{"compound": "VOBr", "space_group": "R-3", "method": "DFT-PBE", "computed smallest direct band-gap energy Eg,dir [eV]": 0.18}
{"compound": "CdBa2As2", "space_group": "Cmc2_1", "method": "DFT-HSE06", "computed smallest direct band-gap energy Eg,dir [eV]": 1.03, "theoretical density [g/cm³]": 5.44, "energy above the lowest-energy combination of other phases [meV per atom]": -75}